Simulation summary

Within DFT (PBEsol), a single W adatom on Rh(111) under 3% of biaxial compression is found to have an adatom–Rh bond length (shortest) at the lowest-barrier diffusion transition state of 2.26 angstrom, an elevation above the unadsorbed surface's outermost atom at the activated state of the easiest hop of 1.75 angstrom, a Bader charge in the transition state (TS) of the easiest hop of 0.72 e and an adatom local spin magnetic moment, magnitude, by Hirshfeld analysis at the saddle of the minimum-barrier hop of 0.00 Bohr magnetons.